First-principles data

Calculations on In4P3Sb (space group Amm2) with PET-MAD-S 1.6 (machine-learned potential) yield a G_Hill of 25.81 GPa, a Young's modulus (Voigt–Reuss–Hill average) of 67.37 GPa, a ν_VRH of 0.305, a hardness (Vickers, empirical estimate) of 3.897 GPa, a polycrystalline longitudinal sound velocity of 4.282 km/s and a polycrystalline shear wave velocity of 2.267 km/s.